First-principles data

crystal, space group, system, theory, result
TiMnSr3O7, "I4mm, #107", at 600 K, r2SCAN+U, wavenumber below which vibrational modes carry 50% of the heat current 90 cm-1; wavenumber below which vibrational modes carry 90% of the heat current 386 cm-1
CuF3, "R-3c, #167", at 600 K, r²SCAN, 100 × F_cubic/F_harmonic at classical thermal displacements 27; percentage share of four-phonon interactions in the scattering of heat-conducting phonons 12; percentage of κ_lat carried by phonon coherences 8